Simulation summary

Compound  System  Theory  Remark  Result
Si  vacancy–vacancy complex (V(Si)–V(Si)), charge +1, spin 1/2, about C2h symmetry, nucleus: Si with 4 Si at 2.36 Å, 5.88 Å from the atom with the most spin, mean of 2 alike  HSE06  the ground state is unsure; not the lowest state that a search found; the isotropic part lacks core polarization  isotropic part of the ²⁹Si hyperfine tensor -10.2 MHz; anisotropic ²⁹Si hyperfine constant b (A∥ = a + 2b) -0.93 MHz
gaseous P(CF3)  name: (trifluoromethyl)phosphorus  CCSD(T)//ωB97X-D3(BJ)  not checked against measurements  vertical ionisation energy (VIE) 10.65 eV; AIE (cation rearranges) 8.30 eV; vertical EA 1.65 eV; adiabatic EA 1.81 eV; anion vertical electron detachment energy (VEDE) 1.96 eV
Si-N bond breaking by aqueous N(CH3)4⁺/OH⁻ etchant in the Si nitride model cluster Si(NHSiH3)2F-NHSiH3  with 3 extra water molecules treated explicitly, 1 mol L⁻¹ preassembled etchant, via an associative pathway  ωB97M-V/SMD//B3LYP-D4  this method missed its lab check; ωB97M-V's Si-N barriers are far below those from measured etch rates  gas-phase electronic contribution to ΔG‡ at 25 °C 118.3 kJ/mol; continuum solvation term of the activation Gibbs energy ΔG‡ at 25 °C -76.4 kJ/mol; ΔZPE‡ at 25 °C -4.5 kJ/mol; thermal enthalpy contribution to ΔG‡ at 25 °C -2.3 kJ/mol; entropic component of the activation free energy (−TΔS, 25 °C) 2.8 kJ/mol
[CrCl4(OH)(H2O)]2- (solvent: water)  quartet state, octahedral geometry  ωB97M-V/SMD//B3LYP-D4 with 12 explicit outer waters  -  combined IAO charge of all outer-sphere H2O molecules -0.35 e